Computed values

Au_5/β-Si3N4(0001) (bare surface), minimum-energy piled-up or vertical arrangement / r²SCAN+rVV10 (remark: the surface is metastable, as it has a lower form) / minimum Au–Au distance within the cluster: 2.52 Å / shortest bond length to surface N: 2.06 Å / Q_Bader of the cluster: -0.69 e / net spin magnetisation of the cluster by Hirshfeld partitioning: 0.5 μB / E_adh, frozen free-cluster reference (positive = bound): 8.91 eV
Au6 cluster on Ag(111), minimum-energy piled-up or vertical arrangement / r²SCAN+rVV10 / minimum Au–Au distance within the cluster: 2.67 Å / shortest bond length to surface Ag: 2.68 Å / Q_Bader of the cluster: -0.97 e / net spin magnetisation of the cluster by Hirshfeld partitioning: 0.0 μB / E_adh, frozen free-cluster reference (positive = bound): 8.54 eV
Au2 cluster on Mo(110), lowest in energy among the flat-lying isomers / r²SCAN+rVV10 / minimum Au–Au distance within the cluster: 3.01 Å / shortest bond length to surface Mo: 2.67 Å / Q_Bader of the cluster: -1.09 e / net spin magnetisation of the cluster by Hirshfeld partitioning: 0.0 μB / E_adh, frozen free-cluster reference (positive = bound): 6.74 eV
supported Au_6 cluster on bare WC(0001), W-terminated, minimum-energy piled-up or vertical arrangement / r²SCAN+rVV10 / minimum Au–Au distance within the cluster: 2.67 Å / shortest bond length to surface W: 2.66 Å / Q_Bader of the cluster: -2.59 e / net spin magnetisation of the cluster by Hirshfeld partitioning: 0.0 μB / E_adh, frozen free-cluster reference (positive = bound): 14.18 eV
a 6-atom Au cluster on W(110), lowest heaped or upright form / r²SCAN+rVV10 / minimum Au–Au distance within the cluster: 2.68 Å / shortest bond length to surface W: 2.66 Å / Q_Bader of the cluster: -2.53 e / net spin magnetisation of the cluster by Hirshfeld partitioning: 0.0 μB / E_adh, frozen free-cluster reference (positive = bound): 14.96 eV
6-atom Au cluster on Ru(0001), with a full layer of H in fcc hollows, lowest in energy among the flat-lying isomers / r²SCAN+rVV10 / minimum Au–Au distance within the cluster: 2.70 Å / shortest bond length to surface H: 2.02 Å / Q_Bader of the cluster: -0.37 e / net spin magnetisation of the cluster by Hirshfeld partitioning: 0.0 μB / E_adh, frozen free-cluster reference (positive = bound): 4.80 eV
TaC(100)-supported Au_3 cluster (bare support), lowest in energy among the flat-lying isomers / r²SCAN+rVV10 / minimum Au–Au distance within the cluster: 2.61 Å / shortest bond length to surface C: 2.23 Å / Q_Bader of the cluster: -0.92 e / net spin magnetisation of the cluster by Hirshfeld partitioning: 0.0 μB / E_adh, frozen free-cluster reference (positive = bound): 5.46 eV
a 3-atom Au cluster on α-cristobalite SiO2(101) with 4.9 single silanols per nm², lowest heaped or upright form / r²SCAN+rVV10 / minimum Au–Au distance within the cluster: 2.60 Å / shortest bond length to surface O: 2.18 Å / Q_Bader of the cluster: -0.02 e / net spin magnetisation of the cluster by Hirshfeld partitioning: 0.9 μB / E_adh, frozen free-cluster reference (positive = bound): 1.53 eV
a 5-atom Au cluster on bare MgO(100), lowest heaped or upright form / r²SCAN+rVV10 (remark: the program warned about an electronic state) / minimum Au–Au distance within the cluster: 2.61 Å / shortest bond length to surface O: 2.21 Å / Q_Bader of the cluster: -0.61 e / net spin magnetisation of the cluster by Hirshfeld partitioning: 0.8 μB / E_adh, frozen free-cluster reference (positive = bound): 2.77 eV
Au3 cluster on Al(111), minimum-energy piled-up or vertical arrangement / r²SCAN+rVV10 / minimum Au–Au distance within the cluster: 2.62 Å / shortest bond length to surface Al: 2.48 Å / net spin magnetisation of the cluster by Hirshfeld partitioning: 0.0 μB / E_adh, frozen free-cluster reference (positive = bound): 6.69 eV
4-atom Au cluster on CH3-covered Si(111) with full coverage of one CH3 on each top-layer Si atom, minimum-energy piled-up or vertical arrangement / r²SCAN+rVV10 (remark: may include a change of the surface itself) / minimum Au–Au distance within the cluster: 2.50 Å / shortest bond length to surface H: 2.01 Å / Q_Bader of the cluster: -0.16 e / net spin magnetisation of the cluster by Hirshfeld partitioning: 0.0 μB / E_adh, frozen free-cluster reference (positive = bound): 1.31 eV
a 6-atom Au cluster on θ-TaN(0001), with a full layer of NH in the places of the next N, lowest flat-lying form / DFT-PBEsol (remark: an idealized termination) / minimum Au–Au distance within the cluster: 2.62 Å / shortest bond length to surface H: 2.36 Å / Q_Bader of the cluster: -0.42 e / net spin magnetisation of the cluster by Hirshfeld partitioning: 0.0 μB / E_adh, frozen free-cluster reference (positive = bound): 1.11 eV